{"compound": "α-cristobalite SiO2(101) surface with 4.9 single silanol groups per nm²", "system": "loss peak (mostly the umbrella of CH3 bonded to Si) in the infrared difference spectrum (after less before, reacting groups only, field normal to the surface, 20 cm-1 line width) of the step O-SiMe3* + Si2Cl6 → O-Si(SiCl3)Cl2* + SiMe3Cl (earlier: SiMe3(NMe2) binds at O-H and loses NMe2 as HNMe2; SiCl3 = trichlorosilyl), simulation cell of 1.6 nm²", "method": "r2SCAN+rVV10", "remark": "such values missed their lab check in r2SCAN+rVV10; the product may have lower forms", "vibrational frequency in the harmonic approximation [1/cm]": 1275}
{"compound": "adsorbed Ti atom on free-standing monolayer 2H-MoS2 under 2% biaxial compressive strain", "method": "dielectric-dependent range-separated hybrid r2SCAN", "remark": "such values missed their lab check", "(+1/+2) thermodynamic transition level above the valence band edge [eV]": 0.60, "(+1/+2) thermodynamic transition level below the conduction band edge [eV]": 2.41, "(+2/+1) transition level referenced to vacuum [eV]": -5.97}